Simulation summary

Formula  Symmetry  Theory  Density of states within about 0.2 eV of the Fermi level [states/eV per atom]
LaNi3Cu2  P6/mmm  DFT (PBEsol)  0.578
Ti3VC2Sb2  P3m1, trigonal  HSE06 hybrid DFT  0.380